Computed values

gas-phase reaction CH2F2 → CH2F + F by a collision-limit estimate on r2SCAN-D4//PBE0-D3(BJ) (remark: not checked against measurements) -> upper bound on log10(k∞/s⁻¹) at 200 °C -35.5, upper bound on log10(k∞/s⁻¹) at 300 °C -26.2, upper bound on log10(k∞/s⁻¹) at 400 °C -19.7
CH3N(CH)CCHN(CH2)CH2* ⟶ CH3N(C)CCHN(CH2)CH2* + H* at the Ni-terminated (100) facet of δ-phase Ni2Si (lattice constants b < a < c) by harmonic transition-state theory on r2SCAN+rVV10//rev-vdW-DF2 (remark: the same calculation in rev-vdW-DF2 missed its lab check on barriers) -> log₁₀ of the forward rate constant k_f (s⁻¹) at 200 °C 5.9, log₁₀ of the forward rate constant k_f (s⁻¹) at 300 °C 7.2, log₁₀ of the forward rate constant k_f (s⁻¹) at 400 °C 8.1, log10 of the site-normalized backward rate constant in s⁻¹ at unit coverages, 300 °C 10.0
amorphous In-Ga-Zn oxide (In:Ga:Zn = 3:1:2), O atom (bonded to 3 In and 1 Zn at 2.08 to 2.32 Å), defect-free, quenched sample 7 by r²SCAN (remark: such values missed their lab check; a learned potential made the glass) -> ¹⁷O quadrupole coupling C_Q (eQV_zz/h) -3.24 MHz, quadrupolar asymmetry parameter η_Q 0.84
w-ZnO:Mg with Mg at 33.3% of cation sites, (0001)-oriented film at +3% biaxial strain, single Zn32Mg16O48 special quasirandom structure, monodomain by r2SCAN+rVV10 (remark: not checked against measurements) -> elastic stiffness C11 198 GPa, elastic stiffness C12 113 GPa, elastic stiffness C13 107 GPa, elastic stiffness C33 115 GPa, elastic stiffness C44 52 GPa
orthorhombic Hf0.5Zr0.5O2(100) on amorphous SiO2, Si atom (bonded to 3 O at 1.62 to 1.65 Å and 1 Si at 2.46 Å; 1.3 Å from the defect's centre; 3.6 Å into the amorphous SiO2 from the interface) at an O vacancy (charge 0; 4.6 Å into the amorphous SiO2 from the interface) in a stack by PBEsol ΔSCF on HSE06 geometries (remark: atoms' shifts narrowly missed their lab check; one small model of the interface; the alloy is an ordered stand-in; the frozen core made Si's shifts 12% too large in test molecules) -> Si 2p CLS vs. mean BE inside defect-free a-SiO2 -0.36 eV, initial-state term of the Si 2p XPS chemical shift, measured from the mean peak position within the amorphous SiO2 layer of the model without the defect 0.16 eV, Si 2p CLS, screening part (ref. mean line inside defect-free a-SiO2) -0.52 eV
the gas-phase reaction SnCl2(OH)2 → SnCl(OH)2 + Cl by a collision-limit estimate on CCSD(T)//PBE0-D3(BJ) (remark: not checked against measurements) -> upper bound on log10(k∞/s⁻¹) at 200 °C -22.6, upper bound on log10(k∞/s⁻¹) at 300 °C -15.7, upper bound on log10(k∞/s⁻¹) at 400 °C -10.9
gas-phase reaction HfCl3(NHMe) → HfHCl3 + HN=CH2 by ωB97M(2)//PBE0-D3(BJ) (remark: not checked against measurements; the saddle lies below the separated products) -> enthalpy of activation at 298 K (one step) 187.3 kJ/mol
bulk SiGe (F-43m) in which 3.12% of the silicon sites are occupied by gallium (impurity density 7.3×10²⁰ cm⁻³), ordered alloy, periodic dopants in charge state q = 0, undoped lattice parameters from r2SCAN, w/o SOC by TASK on r2SCAN geometries (remark: the same calculation in HSE06 missed its lab check) -> computed doping-induced change in the separation of the host-like conduction and valence band edges -0.058 eV
beta-Ga2O3 (C2/m), C at the O position next to N at the O position, charge 0, spin 1/2, on the O site with 3 Ga at a mean 1.87 Å and the O site with 3 Ga at a mean 1.87 Å, about Cs symmetry, nucleus: Ga with 5 O at 1.95 to 2.21 Å and 1 C at 2.01 Å, 2.01 Å from the atom with the most spin by HSE06 (remark: this charge is never the stable one; the isotropic part lacks core polarization) -> ⁶⁹Ga isotropic hyperfine coupling -130 MHz, Ga-69 dipolar hyperfine constant A_dip (A∥ = A_iso + 2A_dip) 1.82 MHz
Al/Rh-terminated RhAl(110) with one outermost Al atom replaced by C, C displaced from the lattice site after relaxation by rev-vdW-DF2 (remark: this method missed its lab check on pure metals) -> substitutional incorporation energy (C supplied by gaseous CH4 minus 2 H2, displaced Al going to crystalline Al) 5.33 eV, impurity segregation energy, E(this site) − E(same site type 4.3 Å deep) -0.95 eV
(0001)-oriented 4H-SiC whose topmost Si atoms each carry one chemisorbed H, reaction Si-H* + MoOCl4 → Si-MoOCl3* + HCl, 0.98 nm² supercell by r2SCAN+rVV10 (remark: not checked against measurements; a structure isn't fully relaxed; on the hexagonally stacked one of this polytype's two terraces; the product isn't quite the equation's) -> reaction energy from the separated reactants to the adsorbed products 1.71 eV
O2* dissociation to 2 O* on the Ir(111) surface covered with 1.9 EtCp per nm², surface cell area 1.61 nm² by harmonic transition-state theory on r2SCAN+rVV10//rev-vdW-DF2 (remark: the same calculation in rev-vdW-DF2 missed its lab check on clean surfaces' barriers; any barrier to entering the layer is left out) -> decadic logarithm of the reactive sticking coefficient at 300 °C in the absence of blocking by the layer 0.0